compound & symmetry & system & theory & remark & result \\
\hline
CsY5S8 & C2/m & -3.6% biaxial strain in the (001) plane & HSE06 & - & computed band gap 2.88 eV \\
FeKSe$_2$ & C2/c & - & PBEsol & - & computed band gap 0.27 eV \\
Fe$_2$Nb & Fd$\bar{3}$m & spins alternating (001) planes & LAK & doubtful: it includes the strain energy of another functional's geometry & ΔE relative to the FM-initialized calculation 284.7 meV per Fe atom \\
Ru$_3$Mn & Pmmn & - & r²SCAN & - & cell volume per atom 12.8 Å3/atom \\